DFT results

formula; space group; system; theory; remark; result
amorphous In-Ga-Zn oxide (In:Ga:Zn = 2:2:1); -; "O atom (bonded to 1 In, 1 Ga and 2 Zn; 3.80 Å from the defect) at interstitial H (charge -1; as a hydroxyl; nearest metals Zn at 2.5 Å, In at 2.7 Å, In at 2.8 Å, Ga at 2.9 Å and Zn at 2.9 Å)"; HSE06 on r2SCAN geometries; "such values missed their lab check; a learned potential made the glass; it may ionize in a larger cell; metals trap two of the electrons, and in HSE06 such forms are almost never as stable as charge +1; includes a lasting rearrangement of the glass"; electric quadrupole coupling constant C_Q of the O-17 nucleus -2.21 MHz
diamond-cubic Ge; Fd-3m; Sn at a substitutional site (Sn_Ge), neutral, defect concentration 1 × 10²⁰ cm⁻³; r2SCAN + T-matrix and Boltzmann transport; this method missed its lab check; "lattice thermal conductivity reduction at 300 K 19 %; Δ(1/κ) at 300 K 3.9 m K/kW"